DFT results

Calculations on O at the asymmetric 61.9° grain boundary (1 -5 5)/(-7 -1 1) (Σ17) in bcc Mo (energetically lowest configuration sampled, 2.82 solute atoms per square nanometre) with r2SCAN + Landauer transport (remark: this method missed its lab check on pure metals' clean boundaries; the solute changed the boundary's structure; a lower structure may exist) yield a specific resistance added to the clean boundary's of 0.195 fΩ m², a specific resistance of 1.15 fΩ m², a mean electron reflection probability (incident from the (1 -5 5) grain) of 56.8 %, a mean electron reflection probability (incident from the (-7 -1 1) grain) of 59.1 % and a Landauer conductance per area of 0.5055 ×10¹⁵ S/m². With PBEsol + Landauer transport, we obtain for Mg substituting for Ru at the Σ3 (112)[1-10] symmetric tilt grain boundary in CsCl-type RuAl (2.29 solute atoms per nm²) (remark: the same calculation in r2SCAN missed its lab check on pure metals' clean boundaries; the solute changed the boundary's structure; may not be converged) a specific resistance added to the clean boundary's of 0.523 fΩ m², a specific resistance of 1.15 fΩ m², a mean electron reflection probability of 61.0 % and a Landauer conductance per area of 0.5328 ×10¹⁵ S/m². With PBEsol + Landauer transport, we obtain for W-decorated Σ5 (310)[001] symmetric tilt GB in face-centred cubic Cu (occupying Cu lattice sites, 1.24 solutes per nm²) (remark: the same calculation in r2SCAN missed its lab check on pure metals' clean boundaries; may not be converged) a specific resistance added to the clean boundary's of 0.258 fΩ m², a specific resistance of 0.409 fΩ m², a mean electron reflection probability of 31.9 % and a Landauer conductance per area of 0.7806 ×10¹⁵ S/m². With r2SCAN + Landauer transport, we obtain for C on an interstitial site of the asymmetric 53° grain boundary (12,-10,-2,3)/(-4,-6,10,13) of hcp Ru (site 104 of 123, sorted from most to least stable with an ML potential, 0.77 solute atoms nm⁻²) (remark: this method missed its lab check on pure metals' clean boundaries) a specific resistance added to the clean boundary's of -0.017 fΩ m², a specific resistance of 0.770 fΩ m², a mean electron reflection probability (incident from the (12 -10 -2 3) grain) of 51.3 %, a mean electron reflection probability (incident from the (-4 -6 10 13) grain) of 58.6 % and a Landauer conductance per area of 0.7139 ×10¹⁵ S/m².